Calculated properties

formula	system	functional	remark	energy relative to the wurtzite phase [meV per formula unit]
Al₀.₈₃Sc₀.₁₇N, layered hexagonal, buckling suppressed by constraint, La dopant on 12.5% of cation sites	unstressed, disorder represented by a single Al₃₄Sc₈La₆N₄₈ quasirandom cell	r2SCAN	not checked against measurements	204.4
Ca-Hf co-doped h-BN-like AlN (4.17% Ca, 4.17% Hf of cation sites), constrained to be planar	unstressed, disorder represented by a single Al₄₄Ca₂Hf₂N₄₈ quasirandom cell	r2SCAN+rVV10	not checked against measurements	197.4
cubic rocksalt (B1) Al₀.₆₇Sc₀.₃₃N with 25% gallium substitution on the cation sublattice	unstressed, disorder represented by a single Al₂₀Sc₁₆Ga₁₂N₄₈ quasirandom cell	HSE06 on r2SCAN+rVV10 geometries	the same calculation in r2SCAN+rVV10 missed its lab check	235.5
rock salt AlN with B on 2.08% of the cation sites	stress-free, one quasi-random Al47BN48 cell	r2SCAN+rVV10	this method missed its lab check	325.7
cubic rocksalt (B1) AlN with 8.33% boron substitution on the cation sublattice	unstressed, disorder represented by a single Al₄₄B₄N₄₈ quasirandom cell	HSE06 on r2SCAN+rVV10 geometries	the same calculation in r2SCAN+rVV10 missed its lab check	366.0
magnesium and titanium co-doped zinc blende AlN, 4.17 at.% Mg and 4.17 at.% Ti on the cation sublattice	unstressed, disorder represented by a single Al₄₄Mg₂Ti₂N₄₈ quasirandom cell	PBEsol	not checked against measurements	57.5
zinc blende AlN with Sc on 33.3% of the cation sites	stress-free, one quasi-random Al32Sc16N48 cell	r2SCAN+rVV10	not checked against measurements	43.9
cubic rocksalt (B1) GaN with 50% erbium substitution on the cation sublattice	unstressed, disorder represented by a single Ga₂₄Er₂₄N₄₈ quasirandom cell	r2SCAN+rVV10	this method missed its lab check	229.9
rock salt ZnO with Li on 4.17% of the cation sites and Ga on 4.17% of the cation sites	stress-free, one quasi-random Zn44Li2Ga2O48 cell	PBEsol	the same calculation in r2SCAN+rVV10 missed its lab check	200.0
zinc blende AlN with Ca on 8.33% of the cation sites and Ti on 8.33% of the cation sites	stress-free, one quasi-random Al40Ca4Ti4N48 cell	r2SCAN	not checked against measurements	51.6
beryllium and silicon co-doped AlN, rocksalt phase, at 12.5% and 12.5% of the cation sites, respectively	unstressed, disorder represented by a single Al₃₆Be₆Si₆N₄₈ quasirandom cell	r2SCAN+rVV10	this method missed its lab check	411.1
layered hexagonal (held flat) Al0.83Sc0.17N with In on 4.17% of the cation sites	stress-free, one quasi-random Al38Sc8In2N48 cell	HSE06 on r2SCAN+rVV10 geometries	not checked against measurements	173.8